DFT (PBEsol) predicts that Cu2NiCo in R-3m, No. 166 has a density of states within about 0.2 eV of the Fermi energy of 0.932 states/eV per atom, a Fermi-surface average of v_F of 3.150 10⁵ m/s, a spin polarization around the Fermi energy of -53.39 %, a G_VRH of 83.79 GPa, a Hill Young's modulus E_H of 220.6 GPa and a C11 of 354.2 GPa. HSE12s gives the (10-10) surface of In5Bi in R32 (6.6 Å film) (remark: doubtful: the cells may differ in a second way, such as a distortion that only some of them made, so their differences needn't come from the stated change) a density of states within about 0.2 eV of the Fermi energy of 0.368 states/eV per atom. DFT (PBEsol) predicts that the ZrPS (100) surface in P4/nmm, No. 129 (t_film = 8.9 Å) has a density of states within about 0.2 eV of the Fermi energy of 0.584 states/eV per atom. vdW-DF-C09 gives the NiCu2AsS4 (100) surface in I-42m, No. 121 (t_film = 7.8 Å) a density of states within about 0.2 eV of the Fermi energy of 0.557 states/eV per atom. SCAN+rVV10 gives the (001) surface of YIrGa in Pnma (7.7 Å film) a density of states within about 0.2 eV of the Fermi energy of 0.842 states/eV per atom. HSE06 hybrid DFT gives a (010) film of BaRh2In5 (about 8 Å thick (on the ordered crystal's own axes)) a density of states within about 0.2 eV of the Fermi energy of 0.503 states/eV per atom. r2SCAN+rVV10 predicts that CoAuIn2Sb2 in R-3m, No. 166 has a density of states within about 0.2 eV of the Fermi energy of 0.439 states/eV per atom. HISS predicts that the Sn6In2CuAu3 (10-10) surface in P-3m1, No. 164 (t_film = 11.4 Å) has a density of states within about 0.2 eV of the Fermi energy of 0.340 states/eV per atom. HISS gives the Ru3V (10-10) surface in P63/mmc, No. 194 (t_film = 14.0 Å) a density of states within about 0.2 eV of the Fermi energy of 0.871 states/eV per atom. r2SCAN+SOC predicts that the IrHfGe (10-10) surface in P63mc, No. 186 (t_film = 11.0 Å) (remark: doubtful: the cells may differ in a second way, such as a distortion that only some of them made, so their differences needn't come from the stated change) has a density of states within about 0.2 eV of the Fermi energy of 0.581 states/eV per atom. r2SCAN meta-GGA gives Zn2Zr3La2 in R3m, No. 160 a density of states within about 0.2 eV of the Fermi energy of 0.727 states/eV per atom. HSE06 hybrid DFT gives the CuAgMg (100) surface in P4/nmm, No. 129 (t_film = 7.6 Å) a density of states within about 0.2 eV of the Fermi energy of 0.284 states/eV per atom. DFT-LDA predicts that Ag4Al in I4/m has a density of states within about 0.2 eV of the Fermi energy of 0.281 states/eV per atom. vdW-DF gives the PdPtFe3Mn (110) surface in Pmm2, No. 25 (t_film = 6.4 Å) a density of states within about 0.2 eV of the Fermi energy of 0.878 states/eV per atom, a spin polarization around the Fermi energy of -63.11 % and a maximum site-projected spin moment of 3.890 μB. HSE06 hybrid DFT predicts that a (100)-oriented film of NiPtFe (around 8 Å in thickness, indices relative to the ordered structure's axes) has a density of states within about 0.2 eV of the Fermi energy of 0.281 states/eV per atom, a spin polarization around the Fermi energy of -23.79 % and a maximum site-projected spin moment of 3.532 μB. optPBE-vdW gives AuCu3In in Imma a density of states within about 0.2 eV of the Fermi energy of 0.290 states/eV per atom. r2SCAN+rVV10 predicts that the CuRu2Sc3 (110) surface in P4/mmm, No. 123 (t_film = 6.8 Å) (remark: doubtful) has a density of states within about 0.2 eV of the Fermi energy of 0.836 states/eV per atom. r2SCAN meta-GGA predicts that Au3Zr2Mg in P4/mmm, No. 123 has a density of states within about 0.2 eV of the Fermi energy of 0.732 states/eV per atom. r2SCAN+rVV10 predicts that the (110) surface of BaCuMnSe3 in Cmcm (11.4 Å film) has a density of states within about 0.2 eV of the Fermi energy of 0.346 states/eV per atom, a spin polarization around the Fermi energy of 93.98 % and a maximum site-projected spin moment of 4.336 μB. r2SCAN meta-GGA predicts that the InCoSc2 (110) surface in P4/mmm, No. 123 (t_film = 4.5 Å) has a density of states within about 0.2 eV of the Fermi energy of 0.571 states/eV per atom, a spin polarization around the Fermi energy of 45.78 % and a maximum site-projected spin moment of 1.418 μB. r2SCAN meta-GGA gives the SnNiSc (110) surface in F-43m, No. 216 (t_film = 4.3 Å) a density of states within about 0.2 eV of the Fermi energy of 1.005 states/eV per atom. r2SCAN+rVV10 gives the (110) surface of Hf3TaNi2 in Fmm2 (6.6 Å film) a density of states within about 0.2 eV of the Fermi energy of 1.009 states/eV per atom. DFT-LDA predicts that a (10-10)-oriented film of Bi2Ti6P (around 12 Å in thickness, indices relative to the ordered structure's axes) (remark: doubtful: the average over energy may be far from the value at the Fermi level itself, and can even change the other way) has a density of states within about 0.2 eV of the Fermi energy of 0.876 states/eV per atom. r2SCAN meta-GGA gives the (110) surface of Fe2CoPd3 in P4/mmm (11.2 Å film) a density of states within about 0.2 eV of the Fermi energy of 0.730 states/eV per atom, a spin polarization around the Fermi energy of -70.48 % and a maximum site-projected spin moment of 3.410 μB.